r2SCAN predicts that Al₂Ta₂Ti (P4/mbm, no. 127) has a density of 9.189 g/cm³, a mean distance to the nearest neighbour of 2.596 Å, a lattice constant a of 6.969 Å, a lattice constant c of 3.451 Å and a mean distance from the Ta site to its 6 nearest neighbours of 2.692 Å. r2SCAN gives PbSc (Cmcm, no. 63) a density of 8.319 g/cm³, a mean distance to the nearest neighbour of 2.981 Å, a lattice constant a of 4.260 Å, a lattice constant b of 11.11 Å, a lattice constant c of 4.255 Å and a mean distance from the Pb site to its 9 nearest neighbours of 3.126 Å.